DFT results

According to DFT-r2SCAN, Cr4 Ir5 V1 (#123) has a magnetization M of 0.00 μ_B/atom. According to r²SCAN+U, Cs3UCl7 (Cm) has a magnetization M of 0.18 μ_B/atom. According to DFT-r2SCAN, Co1 Ni2 Sc4 (#166) has a magnetization M of 0.00 μ_B/atom. According to DFT-r2SCAN, Ag3 Co2 La8 (#12) has a magnetization M of 0.05 μ_B/atom. According to r²SCAN+rVV10, Cl4 Pa1 (#141) has a magnetization M of 0.00 μ_B/atom. At the r²SCAN+U+rVV10 level, Ag2 Cl6 K1 Mn1 (#1) shows a magnetization M of 0.40 μ_B/atom. According to DFT-r2SCAN, Bi7 Ca1 O24 Ti6 (#1) has a magnetization M of 0.03 μ_B/atom. According to r²SCAN+rVV10, Nb1 S2 (#186) has a magnetization M of 0.28 μ_B/atom. At the DFT-r2SCAN level, CuP2TeO8 (P21/m) shows a magnetization M of 0.00 μ_B/atom. At the r²SCAN+U level, Cu1 Mg1 O6 Se2 (#12) shows a magnetization M of 0.00 μ_B/atom. According to DFT-r2SCAN, Sc5GaSb3 (Pnma) has a magnetization M of 0.09 μ_B/atom. At the r²SCAN+rVV10 level, Ag1 Br2 Cs2 F2 (#64) shows a magnetization M of 0.00 μ_B/atom. At the DFT-r2SCAN level, B4 Ca2 Co3 Rh2 (#69) shows a magnetization M of 0.00 μ_B/atom. According to DFT-r2SCAN, Cu1 Ga1 Ni1 Pt1 (#216) has a magnetization M of 0.04 μ_B/atom. According to DFT-r2SCAN, Au4 La2 Rh3 (#69) has a magnetization M of 0.15 μ_B/atom. According to DFT-r2SCAN, GdNiSn (Pnma) has a magnetization M of 0.00 μ_B/atom. At the r²SCAN+rVV10 level, Ag2 Ba1 Br8 Ce1 (#2) shows a magnetization M of 0.00 μ_B/atom. At the DFT-r2SCAN level, RaYb2F8 (C2/m) shows a magnetization M of 0.18 μ_B/atom. According to DFT-r2SCAN, Fe3 Ge1 Ni6 (#11) has a magnetization M of 1.21 μ_B/atom. At the DFT-r2SCAN level, Cd11 Eu1 (#141) shows a magnetization M of 0.59 μ_B/atom. According to r²SCAN+rVV10, CsUTe6 (Pnma) has a magnetization M of 0.25 μ_B/atom. According to r²SCAN+rVV10, Ba1 Br6 Pu1 (#148) has a magnetization M of 0.50 μ_B/atom. At the r²SCAN+rVV10 level, Cs1 Ge1 Ir1 (#129) shows a magnetization M of 0.04 μ_B/atom. At the DFT-r2SCAN level, Ir1 Mg1 Na2 O4 (#10) shows a magnetization M of 0.12 μ_B/atom.